Simulation summary

hexagonal lanthana (space group P-3m1, no. 164), carbon incorporated on the lanthanum sublattice (C_{La}), net spin 0 μB at charge -1 and 1 μB at charge -2, in a metastable form at charge -1 by r2SCAN (remark: it has rearranged away from the named sites; one charge is never the lowest (negative U); the same atoms are lower as another defect; the host also self-traps holes; from an extrapolated curve; such barriers missed their lab check, and real ones can be far lower) -> Marcus hole-capture barrier, q = -2 1.28 eV
aluminum nitride (AlN), germanium–lithium defect pair (Ge_{Al}–Li_{Al}), charge +1, spin 1, about C1 symmetry, nucleus: Al with 4 N at 1.86 to 1.89 Å, 1.89 Å from the atom with the most spin by r²SCAN on HSE06 geometries (remark: the ground state is unsure; the sign means little, as η is near 1) -> quadrupole coupling constant CQ(²⁷Al) 3.57 MHz
silicon carbodiimide nitride (Si2CN4) (space group Aea2, no. 41), tantalum in an interstitial position (Ta_{i}) by HSE06 (remark: a lower state may be missing; a charge may not be stable; this method missed its lab check on levels) -> ZPL energy for electron capture by the 0 charge state 3.00 eV, Franck-Condon shift dFC for capture of an electron by a center of charge 0 1.12 eV, mean energy of the phonons coupled to electron capture by a center of charge 0 88 meV, Huang–Rhys factor (lower bound) for electron capture in the 0 charge state 12.7, classical activation energy for non-radiative electron capture by a centre of charge 0 0.79 eV, Eem (radiative e⁻ capture, initial charge 0) 1.88 eV
Cu(100) (clean surface), surface Cu atom (bonded to H and 8 Cu; level with the adsorbate-free surface's top heavy atom; one of 4 alike) beside the adsorbed product of the step H2O → OH* + H* (H2O dissociates at a bond to H), coverage 0.99 per nm² by PBEsol ΔSCF on r²SCAN+rVV10 geometries (remark: the product may have lower forms) -> Cu 2p3/2 core-level binding energy relative to EF (calibrated against one experimental peak) 932.63 eV, Cu 2p3/2 BE shift from the substrate signal -0.18 eV
γ-InSe (R3m) doped with P on 3.12% of the Se sites (5.3×10²⁰ cm⁻³), bulk layered crystal, periodic array of neutral dopants, site beside 3 In (in its layer's lower half, along z), at the undoped r2SCAN+rVV10 lattice, site symmetry 3m by r²SCAN+rVV10 (remark: not checked against measurements; another form is close in energy, and other methods may prefer it) -> interatomic distance from P averaged over its first nearest neighbors (1NN) 2.511 Å, off-centre displacement of phosphorus 0.06 Å, mean bond distance between the atom to be replaced and its first neighbours in the perfect host crystal 2.645 Å, mean lattice strain Δa/a on cell relaxation -0.231 %, (c − c₀)/c₀ expected on cell optimisation -1.200 %, relative change in lattice parameter perpendicular to c at zero stress 0.254 %
amorphous gallium-zinc oxide (1:2 Ga:Zn), O atom (bonded to 1 Ga and 2 Zn; 2.77 Å from the defect) at an O vacancy (charge +2; the missing O was bonded to 2 Ga and 2 Zn; nearest metals Zn at 2.1 Å, Ga at 2.5 Å, Ga at 2.6 Å, Ga at 2.6 Å and Zn at 2.7 Å) by r2SCAN (remark: not checked against measurements; a learned potential made the glass; without the cell's charged background, about 0.2 eV higher per unit of positive charge; with the core hole its sign may differ) -> initial-state oxygen 1s core-electron binding energy minus its mean value in the film without defects -0.55 eV, initial-state contribution to the O 1s binding energy shift, referenced to the same atom with no defect present -0.25 eV
ZB GaN containing 4.17% beryllium and 4.17% zirconium (cation basis), stress-free, one quasi-random Ga44Be2Zr2N48 cell by PBEsol (remark: not checked against measurements) -> unit-cell edge length a 4.498 Å
a-In–Ga–Zn–O with cation ratio In:Ga:Zn = 1:2:1, defect-free, quenched sample 8 by LAK ΔSCF on r²SCAN geometries (remark: such values missed their lab check; a learned potential made the glass) -> change in the mean O 1s − In 3d binding energy difference relative to crystalline In2O3 0.24 eV, offset of the mean oxygen 1s minus gallium 2p binding-energy difference from the crystalline beta-Ga2O3 value -0.25 eV, change in the mean O 1s − Zn 2p binding energy difference relative to crystalline ZnO -0.26 eV
aqueous conversion of [WO(C2O4)3]²⁻ (pentagonal bipyramidal, singlet, ligand bound by 6 carboxyl O) to [WO(C2HO4)(C2O4)2(OH)]²⁻ (pentagonal bipyramidal, singlet, ligand bound by 5 carboxyl O, protonated at carboxyl O), balanced by liquid water; ligand, in any protonation state: oxalate by ωB97M-V/SMD//B3LYP-D4 with no outer waters (remark: not checked against measurements) -> standard Gibbs energy change at 25 °C 27.2 kJ mol⁻¹
a regular Si-Si bond with added 2 F near the interface of Si4O5N2 on Si(001), 0.1 Å into the amorphous Si4O5N2 from interface 2 by TASK (remark: one site in one model; shallow levels aren't counted) -> charge state stable for all Fermi levels in the Si band gap 0.00 e
gas-phase formation of MoH3Cl and SiH3Cl from MoH2Cl2 and SiH4 via ligand exchange by ωB97X-D3(BJ) -> new Mo–H bond length in the first product 1.68 Å, first-product Mayer bond order for the newly created Mo–H bond 0.98, Hirshfeld partial charge on the Mo atom of the first product 0.55 e, interatomic distance R(Si-Cl) of the newly created bond in the second product 2.05 Å, Mayer bond order between the newly bonded Si and Cl atoms in the second product 1.13, Hirshfeld charge on Si in the second product 0.34 e
hydroxylated anatase TiO2(001) surface (4.7 terminal OH/nm²), Zr atom (in C6H18N3Zr; bonded to 3 N, and to 3 O of the surface) of the adsorbed product of the step O-H* + Zr(NMe2)4 → O-Zr(NMe2)3* + HNMe2, coverage 0.78 per nm² by HSE06 ΔSCF on r²SCAN+rVV10 geometries (remark: not checked against measurements; the real surface's full reconstruction is left out; the product may have lower forms; less sure for a transition metal in a compound) -> core-level Zr 3d5/2 binding-energy shift relative to Zr bonded to 4 N in gaseous Zr(NMe2)4 1.47 eV
a-In–Ga–Zn–O with cation ratio In:Ga:Zn = 1:4:1, Ga atom (bonded to 5 O; to 6 O without the defect; 3.65 Å from the defect) at an O vacancy holding one H (charge +1; as H on metal; the missing O was bonded to 1 In, 2 Ga and 1 Zn; nearest metals Ga at 1.8 Å, In at 2.3 Å, Ga at 2.8 Å, Zn at 2.9 Å and Zn at 3.2 Å) by r2SCAN (remark: not checked against measurements; a learned potential made the glass; without the cell's charged background, about 0.2 eV higher per unit of positive charge; with the core hole its sign may differ) -> initial-state gallium 1s core-electron binding energy minus its mean value in the film without defects 0.07 eV, initial-state contribution to the Ga 1s binding energy shift, referenced to the same atom with no defect present 0.11 eV
IrAl (space group Pm-3m), Na migration by the vacancy mechanism, on Ir's site, paired with a vacancy of Ir by r2SCAN (remark: not checked against measurements; the ideal crystal is unstable in this method; an upper bound; activation energies built on it missed their lab check) -> Em (3D) 5.09 eV, peak energy of the highest impurity–vacancy exchange step, measured from the most strongly bound impurity–vacancy pair 1.92 eV
NaCl-type CaO with 4 Sr substituted for Ca per 16 formula units, one quasi-random cell, stress-free, space group Fmm2, pseudocubic axes a ≤ b ≤ c by PBEsol (remark: the same calculation in PBEsol on the r2SCAN+rVV10 structure missed its lab check) -> ion-clamped dielectric constant in the a direction 3.87, high-frequency relative permittivity ε∞ in the b direction 3.87, c-axis electronic dielectric constant 3.87
reaction 17/8 Mo5Si3(s) + Mo(PF3)6(g) → 15/8 Mo3Si(s) + 6 MoP(s) + 9/2 SiF4(g) by RPBE//rev-vdW-DF2 (remark: this method missed its lab check, putting depositions too far uphill) -> electronic energy change of the reaction, ΔE -15.41 eV, reaction free energy at 200 °C with each gas at 1 bar -17.76 eV, reaction free energy at 300 °C with each gas at 1 bar -18.20 eV, reaction free energy at 400 °C with each gas at 1 bar -18.63 eV
RhCl on Al/Rh-terminated RhAl(110) in the presence of preadsorbed CH (7.9 × 10¹⁴ cm⁻²), 1.01 nm² cell by rev-vdW-DF2 (remark: this method missed its lab check on clean surfaces; the surface itself rearranges; the search may have missed a lower arrangement of the layer) -> formation energy, ΔE_form, using solid Rh, HCl gas and H2 gas as references -1.19 eV, adsorption energy difference from the bare surface (positive if weaker) -1.04 eV
an extra Ru atom in amorphous Ge2As3Se5, mean over cells' lowest sites by r2SCAN (remark: not checked against measurements; a learned potential made the glass; the guest binds to a flaw of the glass in some cells) -> (0/+) thermodynamic transition level above the valence band edge 0.27 eV, (-/0) thermodynamic transition level above the valence band edge 0.92 eV
amorphous-phase In2O3, O atom (bonded to 4 In; 3.10 Å from the defect) at an O vacancy (charge +2; the missing O was bonded to 3 In; nearest metals In at 2.2 Å, In at 2.3 Å, In at 2.4 Å, In at 3.1 Å and In at 3.2 Å) by r2SCAN (remark: such values missed their lab check; a learned potential made the glass) -> NQCC C_Q for ¹⁷O -2.55 MHz, asymmetry ηQ of the quadrupole coupling tensor 0.12
clean (010) face of orthorhombic NiSi (Pnma, shortest axis b), intact adsorbed Ti(OiPr)4, coverage 0.44 per nm² by r²SCAN on r²SCAN+rVV10 geometries (remark: the thin slab distorts; the surface is metastable, as it has a lower form; partly dissociated, with a bond stretched by over 18%) -> work function after adsorption 3.55 eV
a Ge dangling bond (backed by two Ge and one O) near the interface of Al2O3 on Ge(001), 0.3 Å into the Ge from interface 2, the lower (001) face of Ge against Al2O3, total charge 0, reaction: Ge-H → bare Ge + H on a nearby anion by HISS (remark: one path at one site in one model; the products have a lower arrangement; not checked against measurements) -> activation energy of the reverse reaction 0.42 eV, reaction energy, ΔE 0.14 eV
initially bare ZrN(100), after replacing 1.2 N per nm² by O, reaction N(surface) + H2O(g) + 1/2 H2(g) → O(surface) + NH3(g), 0.84 nm² cell by rev-vdW-DF2//r²SCAN+rVV10 (remark: not checked against measurements) -> ΔEr averaged over coverage from 0 to this value -0.37 eV
gas-phase dissociative ionization e⁻ + PdCl2(tmeda) → PdCl(tmeda)⁺ + Cl + 2 e⁻, tmeda: tetramethylethylenediamine by PBE0-D3(BJ)//ωB97X-D3(BJ) (remark: not checked against measurements) -> thermodynamic threshold (T = 0 K) 9.62 eV
Si DB backed by three O atoms near the Si(110)/SiO2 interface, 4.3 Å into the amorphous SiO2 from interface 2, total charge 0, reaction: Si-H + H′2 → Si-H′ + HH′ by RPBE (remark: one path at one site in one model; the same calculation in HSE06 missed its lab check) -> forward reaction barrier 2.33 eV, activation energy of the reverse reaction 2.48 eV, reaction energy, ΔE -0.14 eV
zinc-blende ZnS (space group F-43m), S on Zn's site, net spin 1 μB at charge +1 and 0 μB at charge 0 by r²SCAN + one-dimensional multiphonon theory with HSE06 coupling (remark: the carrier changes its orbital on the way; one vibration describes it poorly; from an extrapolated curve; such values missed their lab check badly, and real capture can be far faster) -> direct multiphonon hole capture cross-section at 300 K, charge state 0 6.1e-15 cm²
amorphous In-Ga-Zn oxide (In:Ga:Zn = 2:1:2), O atom (bonded to 1 In, 1 Ga and 2 Zn; 3.32 Å from the defect) at interstitial H (charge +1; as a hydroxyl; nearest metals In at 2.6 Å, Zn at 2.7 Å, In at 2.7 Å, Ga at 2.7 Å and In at 3.0 Å) by LAK on r²SCAN geometries (remark: such values missed their lab check; a learned potential made the glass; the sign means little, as η is near 1) -> NQCC C_Q for ¹⁷O -3.56 MHz
perovskite SrZrO3:Al,Ta (1 Al_Zr + 1 Ta_Zr per 8 f.u.), lowest arrangement found, stress-free, space group P-1, pseudocubic axes a ≤ b ≤ c by PBEsol on r²SCAN+rVV10 geometries (remark: not checked against measurements) -> mean Born effective charge Z*aa of O -2.76 e, mean Born effective charge Z*bb of O -2.76 e, ⟨Z*cc⟩ of O -2.75 e
surface step Co(CO)3(NO)(ads) → Co(CO)2(NO)(ads) + CO(ads) on Co/Si-terminated CoSi(100) with a preadsorbed Cl coverage of 6.8 nm⁻², 1.17 nm² cell by rev-vdW-DF2 (remark: this method missed its lab check on clean surfaces' barriers; the surface itself rearranges; the layer rearranges into a higher form than its reference, and a lower one may exist) -> apparent activation energy relative to the gas-phase reactant -0.13 eV
cadmium telluride (CdTe), sodium incorporated on the cadmium sublattice (Na_{Cd}), with the pure elements as reservoirs by HSE06 (remark: not checked against measurements) -> ΔHf (EF = E_VBM + Eg/2) 0.14 eV, stable charge state q at midgap EF -1 e, energy of formation for net charge -1 with the electron chemical potential at the VBM 0.93 eV
SiO2/Si3N4, N atom (bonded to 2 Si at 1.68 to 1.72 Å and 1 Al at 1.86 Å; bonded to the added Al; 2.9 Å into the amorphous Si3N4 from the interface) at a Si dangling bond (backed by three N) with Al in place of the Si (charge -1; spin moment 1 μB; 2.1 Å into the amorphous Si3N4 from the interface) in a stack by HSE06 ΔSCF (remark: atoms' shifts narrowly missed their lab check; one small model of the interface; the mean of any spin-split line) -> N 1s core-level shift relative to the same atom in the defect-free structure -1.66 eV
amorphous Ga-Zn oxide (Ga:Zn = 5:1), Zn atom (bonded to 4 O; 3.24 Å from the defect) at interstitial H (charge -1; as a hydroxyl; nearest metals Ga at 2.5 Å, Ga at 2.8 Å, Ga at 2.8 Å, Ga at 2.8 Å and Zn at 3.2 Å) by LAK on r²SCAN geometries (remark: such values missed their lab check; a learned potential made the glass; metals trap two of the electrons) -> ⁶⁷Zn quadrupolar coupling constant C_Q 25.3 MHz
amorphous gallium-zinc oxide (1:1 Ga:Zn), Ga atom (bonded to 5 O; 3.24 Å from the defect) at an O vacancy (charge 0; the missing O was bonded to 1 Ga and 3 Zn; nearest metals Zn at 1.6 Å, Zn at 1.6 Å, Zn at 1.9 Å, Ga at 2.2 Å and Ga at 3.2 Å) by LAK on r²SCAN geometries (remark: such values missed their lab check; a learned potential made the glass) -> ⁷¹Ga QCC (C_Q) -23.6 MHz